Formula, Space group, System, Method, Remark, Result
AuSi, Cmcm, -, r2SCAN, -, EFG V_zz (Au) 51.0 ×10²¹ V/m²; gold electric field gradient (EFG) asymmetry parameter 0.32; absolute value of the nuclear quadrupole coupling constant of gold 675 MHz; highest nuclear quadrupole resonance frequency of gold 343 MHz
Bi(0001) on a N-ended MoN(11−20) substrate, -, -, r²SCAN+rVV10, -, Young's contact angle 0 °
MnTa3S6, P6322, -, r²SCAN with spin–orbit coupling, -, MAE/V -0.39 MJ/m³; MAE -0.45 meV per magnetic atom
monoclinic strontium metaniobate, -, "antisite niobium on the strontium sublattice (Nb_Sr), growth conditions most conducive to defect formation", r²SCAN with HSE06 band edges, further charges may be stable, midgap formation energy -2.06 eV
P63/mmc Ru2B3(10-12) contact to P21/c Bi2O3(010), -, -, r²SCAN+rVV10 with HSE06 band edges, this method failed a lab check: a barrier's change between two metals on one substrate, E_c − E_F at the interface 0.94 eV
Cmcm Y3Ge4(001) on P-43m Cu3NbS4(110), -, -, r²SCAN+rVV10, this method failed a lab check: work of separation, work of separation 1.35 J m⁻²
NaEuHfNbO6, F-43m, -, r²SCAN+U, -, Curie temp. 3.2 K; MFA critical temperature T_c 4.0 K; Curie–Weiss θ 4.0 K; magnon band width 0.39 meV; D_sw 1.6 meV Å²; exchange constant A 0.03 pJ/m
La2Rh4AuSn3, P-4m2, -, r2SCAN, -, EFG V_zz (Au) 1.73 ×10²¹ V/m²; gold electric field gradient (EFG) asymmetry parameter 0.00
LaTa3O9, Pnma, antisite tantalum on the lanthanum sublattice (Ta_La), r²SCAN with HSE06 band edges, further charges may be stable, (+1/-4) thermodynamic transition level below the conduction band edge 0.19 eV
Al5Sb3Te3, Pmm2, -, r²SCAN+rVV10, -, F_vib(200 K) 8 meV atom⁻¹
Pd2PtAg, R-3m, -, r²SCAN with spin–orbit coupling, -, MAE/V -2.30 MJ/m³; MAE -0.30 meV per magnetic atom
TiFePtGa, F-43m, -, r²SCAN with spin–orbit coupling, -, Fe orbital magnetic moment (spin quantization axis along c) 0.025 μ_B; Fe orbital moment for magnetization along the a axis 0.028 μ_B; Pt orbital moment for magnetization along the a axis 0.008 μ_B
Gd(OH)3, P63/m, -, r²SCAN with spin–orbit coupling, -, Gd orbital magnetic moment (spin quantization axis along c) 0.013 μ_B; Gd orbital moment for magnetization along the a axis 0.013 μ_B
Ba2AuS3, Immm, -, r²SCAN+rVV10, -, absolute value of the nuclear quadrupole coupling constant of gold 414 MHz; highest nuclear quadrupole resonance frequency of gold 219 MHz
RuRhPt6, P4/mmm, -, r2SCAN, -, rhodium electric field gradient (EFG) asymmetry parameter 0.25
Ti5Fe4Ir, P4/mmm, -, r2SCAN, -, EFG V_zz (Ir) -4.74 ×10²¹ V/m²; iridium electric field gradient (EFG) asymmetry parameter 0.00; absolute value of the nuclear quadrupole coupling constant of iridium 93.6 MHz; highest nuclear quadrupole resonance frequency of iridium 46.8 MHz
IrPt4Zn5, P4/mmm, 193Ir Mössbauer parameters, r2SCAN, -, QS(Ir) 1.81 mm/s; EFG V_zz (Ir) 11.7 ×10²¹ V/m²; iridium electric field gradient (EFG) asymmetry parameter 0.00
zinc germanium diarsenide, P-4m2, electron carriers, HSE06 with spin–orbit coupling, -, 300 K Seebeck coefficient when doped to 1e+18 carriers per cubic centimeter -238 uV/K; 300 K Seebeck coefficient when doped to 1e+19 carriers per cubic centimeter -135 uV/K; 300 K Seebeck coefficient when doped to 1e+20 carriers per cubic centimeter -40 uV/K
La6Mg2CoRu, Fm-3m, -, r2SCAN, -, EFG V_zz (Co) 0.00 ×10²¹ V/m²
Fm-3m PbS(100)/F-43m CdS(100) interface, -, -, r²SCAN+rVV10 with HSE06 band edges, this method missed its lab check, band offset CBM(PbS) − CBM(CdS) -0.31 eV
MgMnV2O6, Cm, -, r²SCAN with spin–orbit coupling, -, MAE/V 0.11 MJ/m³; MAE 0.033 meV per magnetic atom
Ba10Bi3Sb3, P-62m, -, r²SCAN+rVV10, -, "basal-plane hole effective mass 1.9 m0; m*_h,∥c 11 m0"
SrMnSeO6, P312, -, r²SCAN with spin–orbit coupling, -, m_L(Mn) with the spin axis along [0.02 0 1] -0.014 μ_B; m_L(Mn) with the spin axis along [1 0 −0.02] -0.013 μ_B
Mn2MoAl, P4/mmm, -, r²SCAN with spin–orbit coupling, -, Mn orbital magnetic moment (spin quantization axis along c) 0.013 μ_B; Mo orbital magnetic moment (spin quantization axis along c) 0.013 μ_B; Al orbital magnetic moment (spin quantization axis along c) -0.003 μ_B; Mn orbital moment for magnetization along the a axis 0.012 μ_B; Mo orbital moment for magnetization along the a axis 0.011 μ_B; Al orbital moment for magnetization along the a axis -0.001 μ_B